First-principles data

With DFT-PBEsol, we obtain for titanium-doped ZrO2 in the polar Pca2_1 phase, Ti on 6.25% of cation sites (no applied stress, random alloy modelled by one Zr30Ti2O64 SQS, single-domain, axis convention: 1 the longest axis, 3 parallel to P on the fluorite-referenced branch) (remark: not checked against measurements) a stiffness matrix element C11 of 318 GPa, a stiffness matrix element C22 of 359 GPa, a stiffness matrix element C33 of 352 GPa, a stiffness matrix element C23 of 112 GPa, a stiffness matrix element C13 of 86 GPa and a stiffness matrix element C12 of 118 GPa. Calculations on Zn,O-codoped wurtzite GaN with 2.08% of the cation sites occupied by Zn and 2.08% of the anion sites by O (unstressed single-domain crystal, disorder represented by a single Ga47ZnN47O quasirandom cell) with DFT (LDA) (remark: not checked against measurements) yield a stiffness matrix element C11 of 361 GPa, a stiffness matrix element C12 of 138 GPa, a stiffness matrix element C13 of 101 GPa, a stiffness matrix element C33 of 404 GPa and a stiffness matrix element C44 of 94 GPa. With r2SCAN+rVV10, we obtain for vacancy-compensated Fe-doped Pca2₁ HfO2, Fe on 6.25% of cation sites and vacancies on 1.56% of O sites (no applied stress, random alloy modelled by one Hf30Fe2O63 SQS, single-domain, axis convention: 1 the longest axis, 3 parallel to P on the fluorite-referenced branch) (remark: not checked against measurements) a stiffness matrix element C11 of 358 GPa, a stiffness matrix element C22 of 392 GPa, a stiffness matrix element C33 of 393 GPa, a stiffness matrix element C23 of 125 GPa, a stiffness matrix element C13 of 100 GPa and a stiffness matrix element C12 of 133 GPa. With DFT-PBEsol, we obtain for wz-Al0.75Sc0.25N with a cation-site La concentration of 8.33% ((0001) film, +3% epitaxial strain, one Al32Sc12La4N48 SQS supercell, single-domain state) (remark: not checked against measurements) a stiffness matrix element C11 of 232 GPa, a stiffness matrix element C12 of 116 GPa, a stiffness matrix element C13 of 120 GPa, a stiffness matrix element C33 of 154 GPa and a stiffness matrix element C44 of 93 GPa. Calculations on polar orthorhombic (Pca21) HfO2 with Al on 6.25% of the cation sites and compensating vacancies on 1.56% of the O sites, with the dopants filling adjacent cation planes in turn, normal to the polar phase's b axis (stress-free, Hf30Al2O63 cell, single domain, axis 1 the long one and 3 along the polarization as counted from fluorite) with hybrid DFT (HSE06) (remark: not checked against measurements) yield a stiffness matrix element C11 of 286 GPa, a stiffness matrix element C22 of 401 GPa, a stiffness matrix element C33 of 397 GPa, a stiffness matrix element C23 of 125 GPa, a stiffness matrix element C13 of 71 GPa and a stiffness matrix element C12 of 116 GPa. With DFT (r2SCAN), we obtain for orthorhombic Pca2₁ HfO2 with Zr on 50% of cation sites, the dopants ordered in consecutive neighbouring cation planes perpendicular to the polar phase's a axis (zero external stress, Hf16Zr16O64 periodic cell, one domain, index 1 for the long axis and 3 for the polar axis, pointing along P relative to fluorite) (remark: not checked against measurements) a stiffness matrix element C11 of 374 GPa, a stiffness matrix element C22 of 402 GPa, a stiffness matrix element C33 of 395 GPa, a stiffness matrix element C23 of 130 GPa, a stiffness matrix element C13 of 108 GPa and a stiffness matrix element C12 of 143 GPa. Calculations on wurtzite AlN with Be on 12.5% of the cation sites and Si on 12.5% of the cation sites (stress-free, one quasi-random Al36Be6Si6N48 cell, single domain) with DFT (r2SCAN) (remark: not checked against measurements) yield a stiffness matrix element C11 of 409 GPa, a stiffness matrix element C12 of 132 GPa, a stiffness matrix element C13 of 103 GPa, a stiffness matrix element C33 of 375 GPa and a stiffness matrix element C44 of 125 GPa. Calculations on vacancy-compensated Ca-doped Pca2₁ HfO2, Ca on 3.12% of cation sites and vacancies on 1.56% of O sites ((001)-oriented film, ε = -2% (biaxial), one Hf31CaO63 special quasirandom structure, monodomain, x1 along the long cell axis, x3 along P referenced to fluorite) with r2SCAN+rVV10 (remark: not checked against measurements) yield a stiffness matrix element C11 of 459 GPa, a stiffness matrix element C22 of 407 GPa, a stiffness matrix element C33 of 429 GPa, a stiffness matrix element C23 of 151 GPa, a stiffness matrix element C13 of 147 GPa and a stiffness matrix element C12 of 203 GPa. With hybrid DFT (HSE06), we obtain for V- and N-doped o-Hf0.5Zr0.5O2 (Pca2₁), V on 6.25% of cation sites and N on 3.12% of anion sites (no applied stress, random alloy modelled by one Hf15Zr15V2O62N2 SQS, single-domain, axis convention: 1 the longest axis, 3 parallel to P on the fluorite-referenced branch) (remark: not checked against measurements) a stiffness matrix element C11 of 286 GPa, a stiffness matrix element C22 of 389 GPa, a stiffness matrix element C33 of 386 GPa, a stiffness matrix element C23 of 126 GPa, a stiffness matrix element C13 of 79 GPa and a stiffness matrix element C12 of 112 GPa. Calculations on vacancy-compensated Mg-doped Pca2₁ ZrO2, Mg on 3.12% of cation sites and vacancies on 1.56% of O sites ((111)-oriented film, ε = -2% (biaxial), one Zr31MgO63 special quasirandom structure, monodomain, x1 along the long cell axis, x3 along P referenced to fluorite) with DFT-PBEsol (remark: not checked against measurements) yield a stiffness matrix element C11 of 390 GPa, a stiffness matrix element C22 of 377 GPa, a stiffness matrix element C33 of 362 GPa, a stiffness matrix element C23 of 131 GPa, a stiffness matrix element C13 of 130 GPa and a stiffness matrix element C12 of 165 GPa. Calculations on polar orthorhombic (Pca21) ZrO2 with Al on 6.25% of the cation sites, Ce on 3.12% of the cation sites and compensating vacancies on 1.56% of the O sites (stress-free, one quasi-random Zr29Al2CeO63 cell, single domain, axis 1 the long one and 3 along the polarization as counted from fluorite) with DFT-PBEsol (remark: not checked against measurements) yield a stiffness matrix element C11 of 320 GPa, a stiffness matrix element C22 of 364 GPa, a stiffness matrix element C33 of 354 GPa, a stiffness matrix element C23 of 126 GPa, a stiffness matrix element C13 of 108 GPa and a stiffness matrix element C12 of 133 GPa. Calculations on wz-AlN with a cation-site Er concentration of 41.7% (unstressed single-domain crystal, disorder represented by a single Al28Er20N48 quasirandom cell) with DFT (r2SCAN) (remark: not checked against measurements) yield a stiffness matrix element C11 of 241 GPa, a stiffness matrix element C12 of 125 GPa, a stiffness matrix element C13 of 123 GPa, a stiffness matrix element C33 of 201 GPa and a stiffness matrix element C44 of 75 GPa. With DFT-PBEsol, we obtain for polar orthorhombic (Pca21) Hf0.5Zr0.5O2 with Sr on 3.12% of the cation sites and compensating vacancies on 1.56% of the O sites ((001) film at +1% biaxial strain, one quasi-random Zr16Hf15SrO63 cell, single domain, axis 1 the long one and 3 along the polarization as counted from fluorite) (remark: not checked against measurements) a stiffness matrix element C11 of 315 GPa, a stiffness matrix element C22 of 355 GPa, a stiffness matrix element C33 of 345 GPa, a stiffness matrix element C23 of 113 GPa, a stiffness matrix element C13 of 97 GPa and a stiffness matrix element C12 of 115 GPa. With DFT (LDA), we obtain for B4 GaN with 2.08% cation deficiency and 2.08% nitrogen deficiency in the form of charge-compensating vacancies (variable-cell relaxation to zero stress, Ga47N47 supercell, single-domain state) (remark: the gap is narrow, which makes responses unsure) a stiffness matrix element C11 of 332 GPa, a stiffness matrix element C12 of 126 GPa, a stiffness matrix element C13 of 92 GPa, a stiffness matrix element C33 of 367 GPa and a stiffness matrix element C44 of 86 GPa. With r2SCAN+rVV10, we obtain for cerium-doped Hf0.5Zr0.5O2 in the polar Pca2_1 phase, Ce on 25% of cation sites (no applied stress, random alloy modelled by one Hf12Zr12Ce8O64 SQS, single-domain, axis convention: 1 the longest axis, 3 parallel to P on the fluorite-referenced branch) (remark: not checked against measurements) a stiffness matrix element C11 of 334 GPa, a stiffness matrix element C22 of 387 GPa, a stiffness matrix element C33 of 382 GPa, a stiffness matrix element C23 of 147 GPa, a stiffness matrix element C13 of 125 GPa and a stiffness matrix element C12 of 146 GPa. Calculations on vacancy-compensated Ba-doped Pca2₁ Hf0.5Zr0.5O2, Ba on 9.38% of cation sites and vacancies on 4.69% of O sites (no applied stress, random alloy modelled by one Zr15Hf14Ba3O61 SQS, single-domain, axis convention: 1 the longest axis, 3 parallel to P on the fluorite-referenced branch) with DFT-PBEsol (remark: not checked against measurements; a more distorted form of the stress-free polar phase is lower) yield a stiffness matrix element C11 of 300 GPa, a stiffness matrix element C22 of 275 GPa, a stiffness matrix element C33 of 305 GPa, a stiffness matrix element C23 of 98 GPa, a stiffness matrix element C13 of 123 GPa and a stiffness matrix element C12 of 136 GPa. With DFT (LDA), we obtain for ferroelectric orthorhombic (Pca2_1) ZrO2 with 3.12% uncompensated oxygen vacancies (per O site) (single-domain (001)-oriented film, +2% biaxial strain, Zr32O62 supercell, axis 1 along the long axis, axis 3 along the polarization referenced to fluorite) (remark: not checked against measurements) a stiffness matrix element C11 of 321 GPa, a stiffness matrix element C22 of 353 GPa, a stiffness matrix element C33 of 286 GPa, a stiffness matrix element C23 of 104 GPa, a stiffness matrix element C13 of 95 GPa and a stiffness matrix element C12 of 115 GPa. Calculations on tellurium-doped HfO2 in the polar Pca2_1 phase, Te on 12.5% of cation sites (no applied stress, random alloy modelled by one Hf28Te4O64 SQS, single-domain, axis convention: 1 the longest axis, 3 parallel to P on the fluorite-referenced branch) with DFT (r2SCAN) (remark: not checked against measurements) yield a stiffness matrix element C11 of 349 GPa, a stiffness matrix element C22 of 357 GPa, a stiffness matrix element C33 of 365 GPa, a stiffness matrix element C23 of 122 GPa, a stiffness matrix element C13 of 109 GPa and a stiffness matrix element C12 of 147 GPa. With hybrid DFT (HSE06), we obtain for wurtzite Al0.75Sc0.25N with Zn on 8.33% of the cation sites and O on 8.33% of the anion sites (stress-free, one quasi-random Al32Sc12Zn4N44O4 cell, single domain) (remark: not checked against measurements) a stiffness matrix element C11 of 314 GPa, a stiffness matrix element C12 of 144 GPa, a stiffness matrix element C13 of 126 GPa, a stiffness matrix element C33 of 231 GPa and a stiffness matrix element C44 of 100 GPa. Calculations on wz-GaN with a cation-site Sc concentration of 29.2% (unstressed single-domain crystal, disorder represented by a single Ga34Sc14N48 quasirandom cell) with DFT-PBEsol (remark: not checked against measurements) yield a stiffness matrix element C11 of 280 GPa, a stiffness matrix element C12 of 136 GPa, a stiffness matrix element C13 of 118 GPa, a stiffness matrix element C33 of 244 GPa and a stiffness matrix element C44 of 74 GPa. With DFT (r2SCAN), we obtain for cerium-doped Hf0.5Zr0.5O2 in the polar Pca2_1 phase, Ce on 12.5% of cation sites (no applied stress, random alloy modelled by one Hf14Zr14Ce4O64 SQS, single-domain, axis convention: 1 the longest axis, 3 parallel to P on the fluorite-referenced branch) (remark: not checked against measurements) a stiffness matrix element C11 of 340 GPa, a stiffness matrix element C22 of 385 GPa, a stiffness matrix element C33 of 381 GPa, a stiffness matrix element C23 of 134 GPa, a stiffness matrix element C13 of 110 GPa and a stiffness matrix element C12 of 137 GPa. Calculations on polar orthorhombic (Pca21) HfO2 with Sn on 6.25% of the cation sites ((111) film at 0% biaxial strain, one quasi-random Hf30Sn2O64 cell, single domain, axis 1 the long one and 3 along the polarization as counted from fluorite) with DFT (r2SCAN) (remark: not checked against measurements) yield a stiffness matrix element C11 of 340 GPa, a stiffness matrix element C22 of 408 GPa, a stiffness matrix element C33 of 399 GPa, a stiffness matrix element C23 of 126 GPa, a stiffness matrix element C13 of 88 GPa and a stiffness matrix element C12 of 129 GPa. Calculations on wurtzite GaN with Sr on 12.5% of the cation sites and Ge on 12.5% of the cation sites (stress-free, one quasi-random Ga36Sr6Ge6N48 cell, single domain) with r2SCAN+rVV10 (remark: not checked against measurements) yield a stiffness matrix element C11 of 271 GPa, a stiffness matrix element C12 of 124 GPa, a stiffness matrix element C13 of 96 GPa, a stiffness matrix element C33 of 298 GPa and a stiffness matrix element C44 of 72 GPa. With r2SCAN+rVV10, we obtain for vacancy-compensated La-doped Pca2₁ HfO2, La on 6.25% of cation sites and vacancies on 1.56% of O sites (no applied stress, random alloy modelled by one Hf30La2O63 SQS, single-domain, axis convention: 1 the longest axis, 3 parallel to P on the fluorite-referenced branch) (remark: not checked against measurements) a stiffness matrix element C11 of 369 GPa, a stiffness matrix element C22 of 376 GPa, a stiffness matrix element C33 of 378 GPa, a stiffness matrix element C23 of 128 GPa, a stiffness matrix element C13 of 113 GPa and a stiffness matrix element C12 of 143 GPa. With DFT-PBEsol, we obtain for wurtzite ZnO with Ti on 4.17% of the cation sites and compensating vacancies on 4.17% of the cation sites (stress-free, one quasi-random Zn44Ti2O48 cell, single domain) (remark: not checked against measurements) a stiffness matrix element C11 of 174 GPa, a stiffness matrix element C12 of 103 GPa, a stiffness matrix element C13 of 91 GPa, a stiffness matrix element C33 of 181 GPa and a stiffness matrix element C44 of 33 GPa. Calculations on w-AlN with 8.33% B on the cation sublattice, ordered as complete columns parallel to c (variable-cell relaxation to zero stress, Al44B4N48 supercell, single-domain state) with DFT-PBEsol (remark: not checked against measurements) yield a stiffness matrix element C11 of 396 GPa, a stiffness matrix element C12 of 141 GPa, a stiffness matrix element C13 of 113 GPa, a stiffness matrix element C33 of 363 GPa and a stiffness matrix element C44 of 119 GPa. With DFT (r2SCAN), we obtain for wz-AlN with a cation-site B concentration of 4.17% ((0001) film, +1% epitaxial strain, one Al46B2N48 SQS supercell, single-domain state) (remark: not checked against measurements) a stiffness matrix element C11 of 393 GPa, a stiffness matrix element C12 of 124 GPa, a stiffness matrix element C13 of 106 GPa, a stiffness matrix element C33 of 363 GPa and a stiffness matrix element C44 of 129 GPa. With DFT (r2SCAN), we obtain for wz-GaN with a cation-site La concentration of 33.3% ((0001) film, 0% epitaxial strain, one Ga32La16N48 SQS supercell, single-domain state) (remark: not checked against measurements) a stiffness matrix element C11 of 176 GPa, a stiffness matrix element C12 of 100 GPa, a stiffness matrix element C13 of 99 GPa, a stiffness matrix element C33 of 209 GPa and a stiffness matrix element C44 of 36 GPa. With DFT (LDA), we obtain for wz-GaN with a cation-site Sc concentration of 25% (unstressed single-domain crystal, disorder represented by a single Ga36Sc12N48 quasirandom cell) (remark: not checked against measurements) a stiffness matrix element C11 of 303 GPa, a stiffness matrix element C12 of 147 GPa, a stiffness matrix element C13 of 125 GPa, a stiffness matrix element C33 of 269 GPa and a stiffness matrix element C44 of 79 GPa. With DFT (r2SCAN), we obtain for zinc- and silicon-codoped wurtzite AlN, with 25% and 25% of cation sites occupied, respectively (unstressed single-domain crystal, disorder represented by a single Al24Zn12Si12N48 quasirandom cell) (remark: not checked against measurements) a stiffness matrix element C11 of 374 GPa, a stiffness matrix element C12 of 133 GPa, a stiffness matrix element C13 of 105 GPa, a stiffness matrix element C33 of 395 GPa and a stiffness matrix element C44 of 107 GPa. Calculations on magnesium- and tin-codoped wurtzite AlN, with 25% and 25% of cation sites occupied, respectively (unstressed single-domain crystal, disorder represented by a single Al24Mg12Sn12N48 quasirandom cell) with r2SCAN+rVV10 (remark: not checked against measurements) yield a stiffness matrix element C11 of 296 GPa, a stiffness matrix element C12 of 117 GPa, a stiffness matrix element C13 of 96 GPa, a stiffness matrix element C33 of 278 GPa and a stiffness matrix element C44 of 85 GPa. Calculations on vacancy-compensated Y-doped Pca2₁ Hf0.5Zr0.5O2, Y on 12.5% of cation sites and vacancies on 3.12% of O sites ((001)-oriented film, ε = -2% (biaxial), one Hf14Zr14Y4O62 special quasirandom structure, monodomain, x1 along the long cell axis, x3 along P referenced to fluorite) with r2SCAN+rVV10 (remark: not checked against measurements) yield a stiffness matrix element C11 of 392 GPa, a stiffness matrix element C22 of 396 GPa, a stiffness matrix element C33 of 421 GPa, a stiffness matrix element C23 of 154 GPa, a stiffness matrix element C13 of 139 GPa and a stiffness matrix element C12 of 195 GPa.